First-principles data

Compound & Space group & Case & Theory & Result \\
\hline
Ga$_{12}$NiLu$_4$ & Im$\bar{3}$m, #229 & hafnium substitutional on lutetium, site fraction 1/8 & PET-OMat-S (machine-learned potential) & energy of substitution 0.70 eV \\
Ba8AuN2 & C2/m & - & HSE06 & density of electronic states g(E) within roughly 0.4 eV on either side of the Fermi level 0.712 states/eV per atom; G$_H$ 2.66 GPa; isotropic Young's modulus in the Voigt–Reuss–Hill (VRH) scheme 7.16 GPa; ν$_{VRH}$ 0.344 \\
LiAgAl2S4 & I-4 & - & HSE06 & G$_H$ 23.95 GPa; isotropic Young's modulus in the Voigt–Reuss–Hill (VRH) scheme 62.91 GPa; C$_{11}$ 78.54 GPa; C$_{12}$ 41.40 GPa; C$_{13}$ 48.11 GPa; C$_{33}$ 73.58 GPa \\
AlCuIrHf & F$\bar{4}$3m, #216 & zirconium substitutional on hafnium, site fraction 1/8 & mBEEF & density of electronic states g(E) within roughly 0.4 eV on either side of the Fermi level 0.539 states/eV per atom \\
ordered Cs$_{0.5}$Rb$_{0.5}$LaO$_2$ & P$\bar{6}$m2, #187 & - & r2SCAN+D4 & directionally averaged hole effective mass (harmonic mean) 1.625 mₑ \\
PtCo$_2$Rh & I$\bar{4}$m2, #119 & - & HISS & net magnetic moment μ 1.41 μB/atom \\
BeSnSb2 & I-42d & (110) surface, 10.7 Å film & GGA-PBEsol & computed band gap 0.00 eV \\
SnRh$_5$YP$_2$ & P4/mmm, #123 & gallium substitutional on tin, site fraction 1/4 & HSE06 & density of electronic states g(E) within roughly 0.4 eV on either side of the Fermi level 0.274 states/eV per atom \\
Co3Si & - & (100) film, about 8 Å thick, with Rh for the outermost Co & HSE12s & computed band gap 0.00 eV \\
Co$_2$Ir$_3$W & C2/m, #12 & (1 1 0) surface, 10.1 Å thick film & HSE06 & computed band gap 0.00 eV \\
Ti4Cr2C3N3 & P3m1 & Si substituting for C (site 3 of 3), 1 in 12 & HISS & net spin magnetization integrated over the cell 15.31 Bohr magnetons; maximum local spin moment 2.672 Bohr magnetons \\
InAu$_2$Th & Fm$\bar{3}$m, #225 & (1 1 0) surface, 10.0 Å thick film & r²SCAN & average nearest-neighbor distance 2.989 Å; distance between the top and bottom atomic planes of the slab 8.027 Å; shortest interatomic contact 2.910 Å \\
NbTi & - & (110)-oriented film, with a thickness of about 10 Å & GGA-PBEsol & workfunction 4.75 eV \\
Ni$_6$LaGe$_4$ & P$\bar{6}$m2, #187 & zinc substitutional on germanium (9-fold site), site fraction 1/12 & GGA-PBEsol & density of electronic states g(E) within roughly 0.4 eV on either side of the Fermi level 0.586 states/eV per atom \\
ZnCdMgS$_3$ & Cm, #8 & neutral hydrogen in an interstitial position, 36-atom supercell & r2SCANh & computed largest spacing between adjacent energy levels near the Fermi level 1.734 eV; computed E$_{gap}$ (HOMO-LUMO) 0.973 eV; net spin magnetization integrated over the cell 1 Bohr magnetons; maximum local spin moment 0.168 Bohr magnetons \\
Pd$_5$CrP & P4/mmm, #123 & - & PBEsol+SOC & density of electronic states g(E) within roughly 0.4 eV on either side of the Fermi level 0.718 states/eV per atom; maximum local spin moment 3.200 Bohr magnetons; max. abs. orbital moment on a single atom 0.021 Bohr magnetons \\